Simulation summary

[DFT (r2SCAN)] Ba4AgBi3O12 [Im-3m]: bandgap calculated with spin–orbit coupling (SOC) = 0.00 eV
[r2SCAN+rVV10] Ba2 Ge1 Sb2 [P2₁/c, no. 14], 121Sb Mössbauer spectrum: mean isomer shift δ with respect to InSb = 0.40 mm/s